Simulation summary

formula	space group	method	bulk modulus [GPa]
SrPbIn<sub>2</sub>Al<sub>2</sub>Te<sub>8</sub>	P422	DFT (r2SCAN)	26